First-principles data

The (101) surface of TiTa4Nb5 in P4/mmm (9.6 Å film) was studied in rev-vdW-DF2 (remark: doubtful), where its density of states within about 0.2 eV of the Fermi energy equals 1.233 states/eV per atom.
Within GGA-PBEsol, an Y2CoAg(110) slab in P4/mmm (9.5 Å thick) (remark: doubtful) is found to have a density of states within about 0.2 eV of the Fermi energy of 0.714 states/eV per atom.
a WCrB(100) slab in Immm (9.1 Å thick) was studied in TASK, where its density of states within about 0.2 eV of the Fermi energy equals 0.579 states/eV per atom.
Within HISS, the (311) surface of Pd3In in Pm-3m (6.0 Å film) is found to have a density of states within about 0.2 eV of the Fermi energy of 0.249 states/eV per atom.
Within LDA, a (001) slab of Nb2Cu (ca. 9 Å thick, outermost niobium exchanged for vanadium) is found to have a density of states within about 0.2 eV of the Fermi energy of 1.398 states/eV per atom and a maximum atom-resolved spin moment of 0.001 Bohr magnetons.
Within r²SCAN, the (001) surface of Ni3Sn in Pmmn (9.0 Å film) is found to have a density of states within about 0.2 eV of the Fermi energy of 0.945 states/eV per atom.
Within r²SCAN, a MoIr5(010) slab in C2/m (3.8 Å thick) is found to have a density of states within about 0.2 eV of the Fermi energy of 1.306 states/eV per atom.
a MoCu(110) slab in P4/mmm (7.2 Å thick) was studied in GGA-PBEsol, where its density of states within about 0.2 eV of the Fermi energy equals 0.861 states/eV per atom.
an YPd2Ga(110) slab in Pnma (7.6 Å thick) was studied in WC, where its density of states within about 0.2 eV of the Fermi energy equals 0.533 states/eV per atom.
a Ti6Sn2O(111) slab in Fm-3m (9.5 Å thick) was studied in BEEF-vdW, where its density of states within about 0.2 eV of the Fermi energy equals 1.462 states/eV per atom.
Within r2SCAN-L, Sr2GaSbP in P21/m is found to have a density of states within about 0.2 eV of the Fermi energy of 0.402 states/eV per atom.
Within r²SCAN, SnSe in I4/mmm is found to have a density of states within about 0.2 eV of the Fermi energy of 0.024 states/eV per atom.
Within GGA-PBEsol, a Ti4SnC2Se(11-20) slab in P-6m2 (8.0 Å thick) is found to have a density of states within about 0.2 eV of the Fermi energy of 0.513 states/eV per atom.
Within HSE, In3Se in R-3m is found to have a density of states within about 0.2 eV of the Fermi energy of 0.320 states/eV per atom and an average Fermi velocity of 10.25 10⁵ m/s.
a Pd2AuBi(110) slab in Fm-3m (7.0 Å thick) was studied in SCAN+rVV10, where its density of states within about 0.2 eV of the Fermi energy equals 0.417 states/eV per atom.
A nanosheet of TaMoS3Te in P2/m (3-layer-thick film) was studied in HSE, where its density of states within about 0.2 eV of the Fermi energy equals 0.336 states/eV per atom.
a MgYNi2Si2(11-20) slab in P-3m1 (4.0 Å thick) was studied in BLYP, where its density of states within about 0.2 eV of the Fermi energy equals 0.796 states/eV per atom.
a Ni2Cu13(001) slab in P-1 (13.9 Å thick) was studied in r²SCAN, where its density of states within about 0.2 eV of the Fermi energy equals 0.409 states/eV per atom.
a Rb4PtAs2(11-20) slab in R-3m (5.8 Å thick) was studied in HSE, where its density of states within about 0.2 eV of the Fermi energy equals 0.625 states/eV per atom.
an Ag7Al(100) slab in I4/mmm (4.0 Å thick) was studied in GGA-PBEsol, where its density of states within about 0.2 eV of the Fermi energy equals 0.334 states/eV per atom.
Within WC, a (11-20) slab of LiCrSe2 (roughly 7 Å in thickness, a {110} face of the cubic parent, outermost lithium substituted with potassium) is found to have a density of states within about 0.2 eV of the Fermi energy of 0.355 states/eV per atom, a spin polarization near the Fermi level of 100 % and a maximum atom-resolved spin moment of 3.152 Bohr magnetons.
Within LDA, a (001) film of YCoAl2 (about 14 Å thick, with Si for the outermost Al) is found to have a density of states within about 0.2 eV of the Fermi energy of 0.681 states/eV per atom.
a SrZn2(10-10) slab in P63/mmc (10.0 Å thick) was studied in r²SCAN, where its density of states within about 0.2 eV of the Fermi energy equals 0.576 states/eV per atom.
a MgInAl(100) slab in P4/nmm (6.2 Å thick) was studied in GGA-PBEsol (remark: doubtful), where its density of states within about 0.2 eV of the Fermi energy equals 0.442 states/eV per atom.
Within GGA-PBEsol, a MnFe4(010) slab in Fmmm (3.9 Å thick) (remark: doubtful) is found to have a density of states within about 0.2 eV of the Fermi energy of 1.054 states/eV per atom, a spin polarization near the Fermi level of -21.01 % and a maximum atom-resolved spin moment of 2.490 Bohr magnetons.
Within MS1, the (110) surface of BaMg3Ga2 in C2/m (8.8 Å film) is found to have a density of states within about 0.2 eV of the Fermi energy of 0.622 states/eV per atom.
a CrPd2Au6(010) slab in C2/m (7.9 Å thick) was studied in GGA-PBEsol (remark: not the ground state), where its density of states within about 0.2 eV of the Fermi energy equals 0.514 states/eV per atom, its spin polarization near the Fermi level equals 33.22 % and its maximum atom-resolved spin moment equals 3.819 Bohr magnetons.
TaNb9 in P4/mmm was studied in rMS-RPBEl, where its density of states within about 0.2 eV of the Fermi energy equals 1.519 states/eV per atom.
Within HSE03, a (010) slab of CaMg5Sn6 (thickness ≈ 14 Å, indexed as {110} in the underlying tetragonal cell, Li substituted for the outermost Mg) (remark: doubtful) is found to have a density of states within about 0.2 eV of the Fermi energy of 0.289 states/eV per atom.
Within GGA-PBEsol, the (101) surface of FeBi2 in I4/mcm (8.7 Å film) is found to have a density of states within about 0.2 eV of the Fermi energy of 0.953 states/eV per atom and a spin polarization near the Fermi level of -51.67 %.
a Sn2Si5C(010) slab in Cm (9.6 Å thick) was studied in r2SCAN+SOC, where its density of states within about 0.2 eV of the Fermi energy equals 0.211 states/eV per atom.
Within r²SCAN, a (0001) slab of InSn3 (around 11 Å in thickness) (remark: doubtful) is found to have a density of states within about 0.2 eV of the Fermi energy of 0.485 states/eV per atom.